Computed values

| Compound | System | Method | Remark | Result |
|---|---|---|---|---|
| near-interface C dangling bond with three Si back-bonds at SiO2 on both polar faces of 4H-SiC, in model 4 | 0.8 Å into the 4H-SiC from interface 2, the C face, (000-1), of 4H-SiC against SiO2, total charge 0, reaction: C• + H2 → C-H + H | RPBE | one path at one site in one model; the same calculation in HSE06 missed its lab check | relative energy of the initial state (zero: separated neutral dangling bond and H2 gas molecule) 0.63 eV; ΔETS vs. DB⁰ + H2(g) 1.22 eV; EFS − E(DB⁰) − E(H2, gas) 0.78 eV; total-energy change from separated reactants to separated products 0.44 eV |
| near-interface Si dangling bond with three O back-bonds at SiO2/Si(110) | 4.3 Å into the amorphous SiO2 from interface 2, total charge 0, reaction: Si• + H2 → Si-H + H | r²SCAN | one path at one site in one model; the reactants have a lower arrangement; the same calculation in HSE06 missed its lab check | relative energy of the initial state (zero: separated neutral dangling bond and H2 gas molecule) 0.31 eV |